Simulation summary

Cu₂GeSe₄Sr (space group #40) by GW (G₀W₀@r2SCAN) -> calculated Eg^dir 1.90 eV, QP renormalization factor Z_VBM 0.71, quasiparticle renormalization factor Z at the CBM 0.77, calculated band gap including spin-orbit coupling 1.76 eV, calculated smallest direct gap including spin–orbit coupling (SOC) 1.90 eV
Ba₅F₂N₄Ta (space group #38) by DFT-r2SCAN -> nearest-neighbour Ta–N distance 1.96 angstrom, nearest-neighbour Ba–N distance 2.60 angstrom, nearest-neighbour Ba–F distance 2.74 angstrom
H₇LiMg₂Ru (space group #194), valence-band holes by HSE06 + SOC (remark: The holes are so heavy that they may hop rather than move in bands, which the calculation assumes) -> Seebeck coefficient at 900 K and a carrier concentration of 1e+18 cm⁻³ 889 uV/K, Seebeck coefficient at 900 K and a carrier concentration of 1e+19 cm⁻³ 691 uV/K, Seebeck coefficient at 900 K and a carrier concentration of 1e+20 cm⁻³ 493 uV/K, Seebeck coefficient at 900 K and a carrier concentration of 1e+21 cm⁻³ 295 uV/K
Ge₂IrLa₆ (space group #189) by DFT-r2SCAN -> iridium electric field gradient (Vzz) 9.33 ×10²¹ V/m², EFG asymmetry (Ir) 0.00, abs(CQ) for Ir 184 MHz, highest-frequency Ir NQR line 92.0 MHz